DFT results

PrScSi (space group I4/mmm) (non-spin-polarized) was studied in PBE, where its mean atomic volume equals 25 Å3/atom.
Within r2SCAN+U, SrMnGe2O6 (space group C2/c) is found to have a mean atomic volume of 13 Å3/atom.